crystal & space group & functional & remark & result \\
\hline
Y10Si3Se7 & C2/m & DFT-r2SCAN & - & elastic constant (C11) 138 GPa; elastic constant (C12) 38.0 GPa; elastic constant (C13) 50.9 GPa; elastic constant (C22) 145 GPa; elastic constant (C23) 53.6 GPa; elastic constant (C33) 127 GPa \\
BaCa$_2$PtO$_5$ & Immm, no. 71 & DFT-r2SCAN & - & elastic constant (C11) 331 GPa; elastic constant (C12) 34.6 GPa; elastic constant (C13) 64.6 GPa; elastic constant (C22) 237 GPa; elastic constant (C23) 81.7 GPa; elastic constant (C33) 248 GPa \\
Cs$_2$Cr(NO$_3$)$_5$ & P3$_2$21, no. 154 & r2SCAN+U & - & elastic constant (C11) 30.2 GPa; elastic constant (C12) 13.3 GPa; elastic constant (C13) 8.9 GPa; elastic constant (C33) 12.1 GPa; elastic constant (C44) 3.7 GPa; elastic constant (C14) 0.6 GPa \\
W$_2$IrB$_2$ & P4/mbm, no. 127 & DFT-r2SCAN & - & elastic constant (C11) 713 GPa; elastic constant (C12) 176 GPa; elastic constant (C13) 228 GPa; elastic constant (C33) 547 GPa; elastic constant (C44) 200 GPa; elastic constant (C66) 225 GPa \\
Ca$_4$AlGe$_3$ & Pmm2, no. 25 & DFT-r2SCAN & - & elastic constant (C44) 29.5 GPa; elastic constant (C55) 38.2 GPa; elastic constant (C66) 44.7 GPa \\
rubidium oxalate & Pbam, no. 55 & DFT-r2SCAN & - & elastic constant (C44) 5.8 GPa; elastic constant (C55) 4.3 GPa; elastic constant (C66) 21.3 GPa \\
TiPd4In3 & P4/mmm & DFT-r2SCAN & - & elastic constant (C11) 214 GPa; elastic constant (C12) 84.2 GPa; elastic constant (C13) 129 GPa; elastic constant (C33) 156 GPa; elastic constant (C44) 62.6 GPa; elastic constant (C66) 20.4 GPa \\
Mg$_3$Au$_8$ & C2/m, no. 12 & DFT-r2SCAN & - & elastic constant (C46) -1.8 GPa \\
Ag$_2$CuS$_2$ & Immm, no. 71 & DFT-r2SCAN & elastically unstable & elastic constant (C11) 122 GPa; elastic constant (C12) 35.8 GPa; elastic constant (C13) 57.3 GPa; elastic constant (C22) 101 GPa; elastic constant (C23) 68.1 GPa; elastic constant (C33) 111 GPa \\
Ba$_3$Al$_2$Bi$_4$ & C2/c, no. 15 & r2SCAN+rVV10 & - & elastic constant (C11) 58.3 GPa; elastic constant (C12) 16.1 GPa; elastic constant (C13) 22.5 GPa; elastic constant (C22) 75.5 GPa; elastic constant (C23) 15.2 GPa; elastic constant (C33) 49.0 GPa \\
Mg$_2$AuZn & Cmcm, no. 63 & DFT-r2SCAN & - & elastic constant (C44) 15.2 GPa; elastic constant (C55) 39.2 GPa; elastic constant (C66) 38.5 GPa \\
Mg2VNi9 & P4/mmm & DFT-r2SCAN & - & elastic constant (C11) 248 GPa; elastic constant (C12) 137 GPa; elastic constant (C13) 138 GPa; elastic constant (C33) 242 GPa; elastic constant (C44) 128 GPa; elastic constant (C66) 136 GPa \\